Calculated properties

low-density amorphous InGaZnO$_{4}$ (5.24 g/cm³), O atom (bonded to 1 In, 1 Ga and 1 Zn; 2.66 Å from the defect) at interstitial H (charge -1; as a hydroxyl; nearest metals In at 2.5 Å, In at 2.7 Å, Zn at 2.8 Å, In at 2.8 Å and In at 3.1 Å) by r2SCAN meta-GGA (remark: such values missed their lab check; a learned potential made the glass; metals trap two of the electrons, and in HSE06 such forms are almost never as stable as charge +1; includes a lasting rearrangement of the glass) → ¹⁷O C_Q 4.37 MHz, EFG tensor asymmetry 0.74
amorphous ternary oxide containing gallium and zinc in a mole ratio of 2 to 1, O atom (bonded to 2 Ga and 1 Zn at 1.84 to 1.94 Å), defect-free, quenched sample 1 by r2SCAN with semicore states (remark: such values missed their lab check; a learned potential made the glass) → ¹⁷O C_Q 5.38 MHz
a-InGaZnO (In:Ga:Zn = 2:1:1), O atom (bonded to 3 Ga; 3.35 Å from the defect) at an O vacancy (charge 0; the missing O was bonded to 2 In, 1 Ga and 1 Zn; nearest metals Ga at 1.7 Å, In at 2.0 Å, In at 2.2 Å, Zn at 2.2 Å and Zn at 3.1 Å) by LAK on r2SCAN geometries (remark: such values missed their lab check; a learned potential made the glass; it may ionize in a larger cell) → ¹⁷O C_Q 4.12 MHz
a-InGaZnO (In:Ga:Zn = 2:1:2), O atom (bonded to 1 In and 2 Zn; to 1 In, 1 Ga and 2 Zn without the defect; 3.90 Å from the defect) at an O vacancy (charge +2; the missing O was bonded to 2 In and 1 Zn; nearest metals In at 2.1 Å, In at 2.4 Å, Zn at 2.7 Å, Ga at 3.1 Å and Zn at 3.4 Å) by HSE06 on r2SCAN geometries (remark: such values missed their lab check; a learned potential made the glass) → ¹⁷O C_Q 3.34 MHz